Calculated properties

Au2Ag3In2 [C2/m], (001) surface, 13.1 Å film by WC (remark: doubtful: it includes the strain energy of another functional's geometry) -> surface energy 0.87 J/m2